{"compound": "interstitial H2O (molecular or as 2 OH) in a-In-Ga-Zn-O with In:Ga:Zn = 1:1:4", "system": "mean of void-adjacent sites", "method": "HSE06 (relaxed in HSE06)", "remark": "a learned potential made the glass; not checked against measurements, and a related check on crystals missed", "energy of two hydroxyls relative to the intact molecule [eV]": -0.68}
{"compound": "periclase (magnesium oxide)", "system": "Al–H complex (Al_{Mg}–H_{i}), lowest-energy configuration for each charge state", "method": "HSE06", "remark": "the pair may not be bound; not checked against measurements", "relaxation volume at charge +2, Fermi level at the top of the valence band [Å³]": 2.8, "relaxation volume ΔV_rel of the +2 charge state, Fermi energy at the conduction band edge [Å³]": 23.4, "dE_f/dε_∥ ((001) biaxial strain, tension positive, charge state +2, EF = E_VBM) [meV/%]": -39, "strain derivative of the defect formation energy for uniaxial stress along [110] (tensile strain positive), charge state +2, EF at the VBM, minimum over defect orientations [meV/%]": -41, "max. dE_f/dε over orientations (uniaxial stress ∥ [110], tensile ε > 0, q = +2, EF = E_VBM) [meV/%]": 3}
{"compound": "Hhfac adsorbed on Al-terminated θ-CuAl2(001)", "system": "Hhfac: hexafluoroacetylacetone (enol)", "method": "rev-vdW-DF2", "remark": "this method missed its lab check on binding energies", "harmonic Gibbs free energy of adsorption at 10 Pa and 200 °C [eV]": -1.51, "harmonic Gibbs free energy of adsorption at 10 Pa and 300 °C [eV]": -1.20, "harmonic Gibbs free energy of adsorption at 10 Pa and 400 °C [eV]": -0.89}
{"compound": "N-doped amorphous Ga-Zn-O (one N_O, Ga:Zn = 2:1)", "system": "at the oxygen site bound to gallium at 1.84 and 1.88 Å and to zinc at 1.96 Å before defect formation", "method": "HSE06", "remark": "a learned potential made the glass; not checked against measurements, and a related check on crystals missed; the RPA puts such levels lower in energy; one site in one model", "trap depth Ec − Et (+/-) [eV]": 1.64}